DFT results

compound & system & functional & remark & ionization energy (IE) from the bulk VBM to the mean vacuum level of the two faces [eV] \\
\hline
unsupported (001) nanosheet of 6 cation layers taken from the Pbcn polymorph of SnO2 (isostructural with α-PbO2) & indexing cell 4.7 × 5.7 × 5.2 Å, surface cell 2×1, HF coverage per face: 3 per 54 Å² & one-shot HSE06 on r2SCAN+rVV10 orbitals and geometries & this method missed its lab check; sensitive to the arrangement of H; the k-mesh can miss a band edge & 9.80 \\
a free-standing (100) film of 6 cation layers cut from antipolar orthorhombic (Pbca) Hf0.5Zr0.5O2 & indexed on a 10.0 × 5.2 × 5.1 Å cell, Hf and Zr in alternate planes, with 1 HF taken up on each face per 27 Å² cell & HSE06 on r2SCAN+rVV10 geometries & this method missed its lab check; sensitive to the arrangement of H; the k-mesh can miss a band edge & 9.05 \\